First-principles data

vanadium molybdenum nitride VMo2N3 in R32 by GGA-PBEsol -> density of states within about 0.2 eV of the Fermi level 0.541 states/eV per atom
Fe-Co compound Fe3Co2 in I4/mmm, biaxially strained by +2.25% in the (001) plane by GGA-PBEsol -> volume 11 Å³ per atom